Computed values

Task: estimate the PET-MAD-S 1.6+D3(BJ) (machine-learned potential) result for MgAl2S4 (R-3m).
Answer: formation enthalpy -1.46 eV per atom

Q: What does r2SCAN meta-GGA give for Zn<sub>2</sub>SnS<sub>2</sub>Se (P3m1)?
A: The lowest optical phonon frequency at Γ (imaginary shown as negative) is 16.18 1/cm, the average ε<sub>∞</sub> is 6.011 and the mean long-wavelength refractive index is 2.452.

Q: What does DFT (PBEsol) give for ordered InSb<sub>0.25</sub>P<sub>0.75</sub> (P-43m)?
A: The V/N is 27.5 Å3/atom.

Task: estimate the HSE06 hybrid DFT result for LaYSeS (R3m).
Answer: formation enthalpy -2.20 eV per atom

Q: What does rVV10 give for Zr<sub>3</sub>Te<sub>5</sub>Se (R3) (remark: without LO-TO splitting)?
A: The highest phonon wavenumber at q = 0 (without LO–TO splitting) is 210 1/cm.

Q: What does r2SCAN meta-GGA give for CsRbCdBe2O4 (Cm)?
A: The ⟨d⟩ from the Be site to its 4 NNs is 1.723 angstrom.

Task: estimate the r2SCAN meta-GGA result for Be<sub>6</sub>S<sub>5</sub>O (P31m).
Answer: static ε<sub>r</sub> 7.7

Task: estimate the BEEF-vdW result for ScPtIn (P-62m).
Answer: V/N 20.0 Å3/atom

Task: estimate the r2SCAN meta-GGA result for rhombohedral BaBiO3 (R-3) (-1.6% uniaxial strain along [0001]).
Answer: elastic strain energy 1.781 meV per atom and uniaxial stress (tension positive) -2.161 GPa

Task: estimate the MACE-MPA-0 (machine-learned potential) result for Au<sub>9</sub>InSb<sub>2</sub> (P-3m1).
Answer: V/N 19.7 Å3/atom

Q: What does DFT (PBEsol) give for GaRhF<sub>6</sub> (R-3)?
A: The second-order elastic constant C<sub>33</sub> is 118.2 GPa, the second-order elastic constant C<sub>44</sub> is 66.13 GPa, the Poisson's ratio ν<sub>H</sub> in the Hill approximation is 0.178, the polycrystalline longitudinal sound velocity is 4.487 km/s, the speed of sound (shear waves, polycrystal) is 2.807 km/s and the Debye temperature Θ<sub>D</sub> from the average sound velocity is 405.5 K.

Task: estimate the DFT-LDA result for Ti<sub>2</sub>TaS<sub>5</sub>Se (P3m1) (under an applied pressure of 6 GPa).
Answer: computed energy band gap 0.00 eV